Calculated properties

a-InGaZnO$_4$, O atom (bonded to 3 In and 1 Ga; 3.92 Å from the defect) at interstitial H (charge +1; as a hydroxyl; nearest metals Zn at 2.3 Å, Ga at 2.5 Å, Zn at 2.6 Å, Ga at 2.7 Å and Zn at 3.4 Å) by LAK on r2SCAN geometries (remark: such values missed their lab check; a learned potential made the glass) -> C_Q(¹⁷O) 3.29 MHz
amorphous indium gallium zinc oxide with an atomic ratio of In:Ga:Zn = 1:3:2, O atom (bonded to 1 In and 2 Ga at 1.88 to 2.17 Å), defect-free, quenched sample 3 by r2SCAN (remark: such values missed their lab check; a learned potential made the glass) -> C_Q(¹⁷O) 3.15 MHz, electric-field-gradient (EFG) asymmetry η 0.80